Simulation summary

* trigonal MgCd4ZnS6 (#156), Hg on the Cd site (site 3 of 4), 1 out of 16: PBEsol unit cell dimension a 4.047 Å, cell parameter along the c axis 19.89 Å, average bond length at the dopant site (4 nearest neighbors) 2.530 Å, atomic volume change ΔΩ/Ω0 0.117 %
* rhombohedral ordered In0.25Ga0.75P (#160), Si on the Ga site (site 3 of 3), +3% biaxial strain in the (0001) plane (cubic {111}), 1 in 12 substituted: PBEsol unit cell dimension a 4.036 Å, cell parameter along the c axis 37.67 Å, average bond length at the dopant site (4 nearest neighbors) 2.336 Å, atomic volume change ΔΩ/Ω0 -0.856 %
* fcc Li: PBEsol unit cell dimension a 4.335 Å, density ρ 0.566 g/cc, mean NN distance 3.065 Å, average distance from Li to its 12 nearest neighbors 3.065 Å; vs observed: a = 4.404 Å (fcc, 78 K), density = 0.5445 g/cm³ (ccp, 78 K)
* monoclinic ordered GeS0.5Te0.5 (#6): PBEsol unit cell dimension a 4.160 Å, unit-cell parameter b 3.962 Å, cell parameter along the c axis 5.804 Å
* θ-Al2Cu (I4/mcm): PBEsol unit cell dimension a 5.989 Å, cell parameter along the c axis 4.827 Å, density ρ 4.509 g/cc, mean NN distance 2.508 Å, shortest interatomic contact 2.413 Å; vs observed: a = 6.067, c = 4.877 Å (θ), density = 4.36 g/cm³ (θ)
* A15 Nb3Pt (Pm-3n), Au substituting for Pt, 1 in 8: PBEsol unit cell dimension a 5.133 Å, average bond length at the dopant site (12 nearest neighbors) 2.890 Å, atomic volume change ΔΩ/Ω0 0.366 %
* trigonal Sn3S2Se4 (#156), Cl on the S site (site 2 of 2), doped with 12.5% chlorine: PBE+D3(BJ) unit cell dimension a 3.795 Å, cell parameter along the c axis 18.00 Å, average bond length at the dopant site (3 nearest neighbors) 2.799 Å, atomic volume change ΔΩ/Ω0 1.622 %
* wittichenite Cu3BiS3, Ge on the Bi site, 1 out of 4: PBE unit cell dimension a 6.853 Å, unit-cell parameter b 7.844 Å, cell parameter along the c axis 10.19 Å, average bond length at the dopant site (3 nearest neighbors) 2.448 Å, atomic volume change ΔΩ/Ω0 -1.010 %
* In2AsBi, sheet: r²SCAN unit cell dimension a 4.532 Å, distance between the outermost atomic planes 3.615 Å
* Ti2CN (I41/amd), O substituting for N, 1 in 8: r²SCAN unit cell dimension a 4.279 Å, cell parameter along the c axis 8.609 Å, average bond length at the dopant site (6 nearest neighbors) 2.209 Å, atomic volume change ΔΩ/Ω0 0.227 %
* Cd2Zn3S3Te2 (R3m), Sb substituting for Te (site 2 of 2), 1 in 8: r²SCAN unit cell dimension a 4.141 Å, cell parameter along the c axis 51.17 Å, average bond length at the dopant site (4 nearest neighbors) 2.627 Å, atomic volume change ΔΩ/Ω0 -0.248 %
* tetragonal ordered K0.4Na0.6Br (#139), Cs on the K site, 1 out of 10: r²SCAN unit cell dimension a 4.487 Å, cell parameter along the c axis 30.99 Å, average bond length at the dopant site (6 nearest neighbors) 3.398 Å, atomic volume change ΔΩ/Ω0 1.986 %
* α-Si3N4, O on the N site (site 1 of 4), 1 out of 16: PBEsol unit cell dimension a 7.798 Å, cell parameter along the c axis 5.665 Å, average bond length at the dopant site (3 nearest neighbors) 1.817 Å, atomic volume change ΔΩ/Ω0 1.353 %
* monoclinic GeSi2N4 (#6): PBEsol unit cell dimension a 7.760 Å, unit-cell parameter b 2.968 Å, cell parameter along the c axis 7.769 Å
* reidite (ZrSiO4), Ta on the Zr site, 1 out of 4: PBE unit cell dimension a 4.772 Å, cell parameter along the c axis 10.48 Å, average bond length at the dopant site (8 nearest neighbors) 2.191 Å, atomic volume change ΔΩ/Ω0 -1.276 %
* orthorhombic ordered Mo0.25W0.75S2 (#44), vanadium on the W site (site 1 of 2), 1 out of 6: PBE+D3(BJ) unit cell dimension a 3.157 Å, unit-cell parameter b 23.91 Å, cell parameter along the c axis 5.470 Å, average bond length at the dopant site (6 nearest neighbors) 2.347 Å, atomic volume change ΔΩ/Ω0 -1.165 %
* rhombohedral Cd5Zn2S7 (#160), As on the S site (site 2 of 7), doped with 14.3% arsenic: PBEsol unit cell dimension a 3.987 Å, cell parameter along the c axis 71.41 Å, average bond length at the dopant site (4 nearest neighbors) 2.633 Å, atomic volume change ΔΩ/Ω0 1.102 %
* stishovite (SiO2), Ge on the Si site, 1 out of 8: r²SCAN unit cell dimension a 4.214 Å, cell parameter along the c axis 2.699 Å, average bond length at the dopant site (6 nearest neighbors) 1.856 Å, atomic volume change ΔΩ/Ω0 2.429 %
* rutile GeO2 (P42/mnm), Bi substituting for Ge, 1 in 8: PBEsol unit cell dimension a 4.532 Å, cell parameter along the c axis 2.969 Å, average bond length at the dopant site (6 nearest neighbors) 2.133 Å, atomic volume change ΔΩ/Ω0 7.817 %
* rhombohedral ordered InSe0.5S0.5 (#160): PBE+D3(BJ) unit cell dimension a 3.960 Å, cell parameter along the c axis 24.54 Å, density ρ 5.094 g/cc, mean NN distance 2.598 Å, mean spacing of neighbouring layers 8.178 Å
* InGa5N6 (P3m1), Si substituting for Ga (site 1 of 5), 6.67% Si: PBE unit cell dimension a 3.265 Å, cell parameter along the c axis 16.11 Å, average bond length at the dopant site (4 nearest neighbors) 1.806 Å, atomic volume change ΔΩ/Ω0 -0.287 %
* sapphire (Al2O3): PBE unit cell dimension a 4.811 Å, cell parameter along the c axis 13.12 Å; vs observed: a = 4.758, c = 12.991 Å (sapphire, 298 K)
* monoclinic PtPdSi2 (#11): PBEsol unit cell dimension a 5.545 Å, unit-cell parameter b 3.551 Å, cell parameter along the c axis 5.984 Å, density ρ 10.08 g/cc, mean NN distance 2.426 Å, interaxial angle β in the conventional cell 90.14 deg
* trigonal ordered In0.5Ga0.5Se0.75Te0.25 (#156): PBE+D3(BJ) unit cell dimension a 3.969 Å, cell parameter along the c axis 16.38 Å